Computed values

BaSn$_{3}$ [I4/mmm, No. 139] by DFT (r2SCAN) -> density 6.43 g/cm³, energy above competing phases 46 meV/atom, cohesive energy 3.43 eV/atom, states at Fermi level 0.42 per eV per atom
CaMg$_{3}$O$_{4}$ [Cmmm, No. 65] by diffusion Monte Carlo on cohesion (with LDA's fixed nodes, against r2SCAN) -> correction by diffusion Monte Carlo to the cohesive energy -0.12 eV per atom
bilayer manganite Sr$_{2}$NdMn$_{2}$O$_{7}$ by r2SCAN+DMFT at 600 K (remark: 4f levels left out) -> magnetic ions' share of the states at the poorer edge of the gap by DMFT, taken as 0 if there is no gap or a wide band sets it 0.00 %
Mg$_{2}$SiO$_{4}$ [Cmc2$_{1}$, No. 36] by hybrid DFT (HSE06) -> theoretical band gap 6.75 eV; vs lab value: Mg2SiO4 (forsterite, Pnma): optical gap = 7.5 eV (single crystal, onset of absorption, possibly excitonic, band gap may be higher, optical transmission)